First-principles data

crystal & case & method & remark & segregation energy relative to a substitutional site in bulk IrAl (negative = favorable segregation) [eV] \\
\hline
Al-substituting Ir at the [001] symmetric tilt Σ5 (310) grain boundary in CsCl-type IrAl & substituting on the most open Al site, one antisite atom per 0.85 nm² & r²SCAN & not checked against measurements & -1.76 \\